Calculated properties

Rh(Me-amd)(CO)2 adsorbed on Rh(111) precovered with 7.6 CO per nm², 1.57 nm² cell, Me-amd: N,N'-dimethylacetamidinate; rev-vdW-DF2; shortest bond from adsorbate Rh to surface Rh 2.56 Å; shortest bond from adsorbate N to surface Rh 2.08 Å; shortest bond from adsorbate C to surface Rh 1.96 Å; longest C-N bond length within the adsorbate 1.48 Å; longest Rh-C bond length within the adsorbate 2.45 Å; C-C bond length within the adsorbate 1.50 Å